Computed values

compound, case, functional, remark, result
amorphous InGaZnO4 cooled from the melt at 270 K/ps, "O atom (bonded to 1 Ga and 3 Zn; 2.89 Å from the defect) at an O vacancy holding two H (charge +2; as one H on metal and a hydroxyl; the missing O was bonded to 3 Zn; nearest metals Zn at 1.8 Å, Zn at 2.2 Å, Zn at 2.5 Å, Zn at 3.2 Å and In at 3.7 Å)", HSE06 on r2SCAN geometries, "such values missed their lab check; a learned potential made the glass; the sign means little, as η is near 1", nuclear quadrupole coupling constant C_Q of ¹⁷O -3.70 MHz
amorphous indium-zinc oxide (1:3 In:Zn), "O atom (bonded to 1 In and 3 Zn; to 4 Zn without the defect; 3.23 Å from the defect) at an O vacancy holding two H (charge +2; as one H on metal and a hydroxyl; the missing O was bonded to 1 In and 3 Zn; nearest metals Zn at 1.9 Å, Zn at 1.9 Å, In at 2.4 Å, Zn at 2.5 Å and Zn at 3.0 Å)", DFT-r2SCAN, such values missed their lab check; a learned potential made the glass, nuclear quadrupole coupling constant C_Q of ¹⁷O -2.18 MHz; quadrupolar asymmetry parameter ηQ 0.41